Calculated properties

With vdW-DF-C09, we obtain for Ti₂MoN₃ (space group P4/mmm, no. 123) (remark: doubtful: it includes the strain energy of another functional's geometry) an energy of mixing from MoN and TiN in the Pm-3m structure of -15.68 meV/atom.